crystal	case	method	remark	result
lead solute at the Σ3[1-10](112) symmetrical tilt grain boundary in body-centered cubic molybdenum	areal solute density 1/0.73 nm⁻²	r2SCAN meta-GGA	not checked against measurements	ΔE_seg,FS from substitutional bulk Mo, minimum-energy site on either fracture surface, negative if bound -3.78 eV
Cl at the coincidence interface of Mo(110) with two sheets of graphene	one solute atom per 1.12 nm², matched at 16:22 surface cells, rotated by 6.2°, graphene strained by -0.1% and -2.6%	r2SCAN+rVV10	not checked against measurements; an idealized interface, with no sites tried inside the graphene; a lower, rearranged form isn't counted	ΔE_seg^s, bulk Mo substitutional site → Mo fracture surface (negative if segregation is favored) -6.33 eV